DFT results

[r²SCAN-D4/SMD//B3LYP-D4 with no outer waters] the aqueous conversion of [Co(NO3)3(H2O)3]⁻ (octahedral, quartet, ligand bound by 3 O) to [Co(NO3)3(H2O)2]⁻ (capped trigonal prismatic, quartet, ligand bound by 5 O), balanced by liquid water; ligand, in any protonation state: nitrate (remark: not checked against measurements): ΔG°(25 °C) = -3.3 kJ mol⁻¹
[rev-vdW-DF2 on r²SCAN+rVV10 geometries] C96H54 model of a-C:H at 36 at% H, reaction C-C + HBr → C-Br + H-C of one molecule with one C-C bond, at the bond giving the lowest saddle point located (remark: barely checked against measurements; the glass is a bond-switching model; probably about 0.2 eV too low, to judge by coupled cluster on molecules; the molecule may have easier ways to react): energy barrier relative to the most stable pre-reaction complex at the bond = 0.74 eV
[DFT-r2SCAN] Co atom inserted into amorphous GeSe, charge state -1, ground-state site in each structural model, averaged over models (remark: this method missed its lab check; a learned potential made the glass; charge or spin leaves the guest in some cells): nearest-neighbour distance from Co = 2.29 Å
[DFT-r2SCAN] MgZn3Se4 in P-43m, Ga on Zn's site, an ordered alloy: N_unpaired (q = +1) = 0.0, N_unpaired (q = 0) = 1
[rev-vdW-DF2] SiH3SiHSiH3 adsorbed on Si-terminated Mo3Si(110) precovered with 7.4 Br per nm², 1.35 nm² cell (remark: this method missed its lab check on clean surfaces; the layer rearranges into a higher form than its reference, and a lower one may exist; an adsorbate has partly split): ΔE_ads relative to the clean surface (positive = weaker adsorption) = 2.67 eV
[harmonic transition-state theory on RPBE//rev-vdW-DF2] elementary step N2O* → N2* + O* on the Ru(0001) surface precovered by 3.1 Me-amd nm⁻², 1.59 nm² cell, Me-amd: N,N'-dimethylacetamidinate (remark: the saddle has no imaginary mode on a rigid slab; the saddle is mainly another motion than the bond's breaking; the reactant is unbound in this method, so this means little): log10 k_f(200 °C) in s⁻¹ = 12.9, log10 k_f(300 °C) in s⁻¹ = 12.9, log10 k_f(400 °C) in s⁻¹ = 12.9
[DFT-HSE06] Al2O3 on SiO2 (both amorphous), O atom (bonded to 3 Al at 1.78 to 1.80 Å; 2.3 Å from the defect's centre; 2.8 Å into the amorphous Al2O3 from the interface) at an O vacancy (charge +1; spin moment 1 μB; 2.6 Å into the amorphous Al2O3 from the interface) in a stack (remark: one small model of the interface): ground-state intrinsic atomic orbital (IAO) charge on the oxygen atom = -0.89 e
[r²SCAN with half a core hole] amorphous oxide with a metal composition of In:Ga:Zn = 1:3:2, O atom (neighbours Ga at 1.83 Å (which has 4 O), Ga at 1.89 Å (4 O), Zn at 2.18 Å (5 O), In at 2.50 Å (6 O); 3.86 Å from the defect) at an O vacancy (charge +2; the missing O was bonded to 3 Ga; nearest metals Ga at 1.9 Å, Ga at 2.1 Å, Ga at 2.4 Å, Ga at 3.3 Å and Ga at 3.3 Å) (remark: such values missed their lab check; a learned potential made the glass; includes a lasting rearrangement of the glass): defect-induced shift of the same atom's O K-edge onset = -0.16 eV, change in oxygen K-edge X-ray absorption centroid energy from that of the same atom without the defect = -0.52 eV